Computed values

We ran r²SCAN on YRhIn2 intermetallic (space group Cmcm) (-0.8% biaxial strain in the (100) plane) and found that its volume is 21.5 Å³/atom.
When MgZrZn intermetallic (space group P4/nmm) (+3.6% biaxial strain in the (001) plane) is calculated with r²SCAN, the lowest optical phonon at the zone centre (negative if imaginary) is 81.91 cm⁻¹.
We ran GGA-PBEsol on Ag2AlGaS3Te (space group P1) and found that its bulk modulus is 61 GPa.
We ran HSE on Al4P2AsSb (space group R3m) (+1.5% biaxial strain in the (0001) plane) and found that its theoretical smallest direct gap is 1.353 eV.
When Rb2TeI6 (space group Fm-3m) (on the lattice of Cs2TeI6) is calculated with GGA-PBEsol, the theoretical smallest direct gap is 1.529 eV.
We ran GGA-PBEsol on L11 PdAg and found that its formation energy is -0.06 eV/atom.
When RuIr2Si2 (space group P-3m1) is calculated with HSE, the lowest optical phonon at the zone centre (negative if imaginary) is 135.9 cm⁻¹.
When TaCu3 intermetallic (space group I4/mmm) (on the lattice of TaNi3) is calculated with r²SCAN, the lowest optical phonon at the zone centre (negative if imaginary) is 152.1 cm⁻¹.
We ran r²SCAN on niobium silicide (Nb3Si2) (space group P4/mbm) and found that its theoretical band gap is 0.00 eV.
When TaSi2C3 (space group P3m1) (+2% uniaxial strain along [0001]) is calculated with HSE, the theoretical band gap is 0.00 eV.
When CdBe7S5Se3 (space group P3m1) (+1% biaxial strain in the (0001) plane) is calculated with r²SCAN, the theoretical band gap is 2.47 eV.
When lanthanum copper aluminum silicide (LaCuAlSi2) (space group I4mm) is calculated with r²SCAN, the density of states within about 0.2 eV of the Fermi level is 0.225 states/eV per atom, the Drude plasma energy (mean over directions) is 5.168 eV, the Drude plasma energy (in the basal plane) is 5.991 eV, the Drude plasma energy (along c) is 2.888 eV, the resistivity times mean free path, ρλ (mean over directions) is 18.54 10⁻¹⁶ Ω m² and the resistivity times mean free path, ρλ (in the basal plane) is 14.16 10⁻¹⁶ Ω m².